formula & case & functional & result \\
\hline
Co(C₅H₁₀NO₂S)(H₂O)₃⁺ (aq) & octahedral, quartet, ligand bound by 1 amine N, 1 carboxyl O and 1 thioether S; ligand, in any protonation state: L-methioninate & B3LYP-D4/C-PCM with 12 explicit outer waters & mean bond length from Co to the ligand's carboxyl O 2.114 Å; mean bond length from Co to the ligand's amine N 2.137 Å; mean bond length from Co to the ligand's thioether S 2.553 Å; mean bond length from Co to water 2.130 Å; number of hydrogen bonds donated to the outer waters 6; number of hydrogen bonds accepted from the outer waters 5 \\
aqueous [Co(C4H4O5)(H2O)3] & octahedral, quartet, ligand bound by 1 alcohol OH and 2 carboxyl O, protonated at coordinated alcohol O; ligand, in any protonation state: L-malate & B3LYP-D4/C-PCM with 12 explicit outer waters & mean bond length from Co to the ligand's carboxyl O 2.080 Å; mean bond length from Co to the ligand's alcohol OH 2.138 Å; mean bond length from Co to water 2.151 Å; number of hydrogen bonds donated to the outer waters 7; number of hydrogen bonds accepted from the outer waters 7 \\
aqueous [Co(C4H4O6)(H2O)3] & octahedral, quartet, ligand bound by 1 alcohol OH and 2 carboxyl O, protonated at alcohol O and coordinated alcohol O; ligand, in any protonation state: L-tartrate & B3LYP-D4/C-PCM with 12 explicit outer waters & mean bond length from Co to the ligand's carboxyl O 2.114 Å; mean bond length from Co to the ligand's alcohol OH 2.135 Å; mean bond length from Co to water 2.130 Å; number of hydrogen bonds donated to the outer waters 6; number of hydrogen bonds accepted from the outer waters 6 \\
[Co(C₂H₃O₂)₂(H₂O)₄] dissolved in water & octahedral, quartet, ligand bound by 2 carboxyl O; ligand, in any protonation state: acetate & B3LYP-D4/C-PCM with 12 explicit outer waters & mean bond length from Co to the ligand's carboxyl O 2.127 Å; mean bond length from Co to water 2.141 Å; number of hydrogen bonds donated to the outer waters 6; number of hydrogen bonds accepted from the outer waters 8 \\